Formula; Symmetry; Case; Functional; Result
macedonite (TiPbO₃); -; point defect Pt_Ti; HSE06; "distance from the Pt atom to its nearest neighbour, O (charge -4) 1.98 Å; displacement of the Pt atom from the lattice site (charge -4) 1.15 Å"
ferroelectric TaLiO₃; R3c, rhombohedral; point defect Pt_Ta; DD-RSH-CAM; "distance from the Pt atom to its nearest neighbour, O (charge -3) 2.01 Å; displacement of the Pt atom from the lattice site (charge -3) 0.08 Å"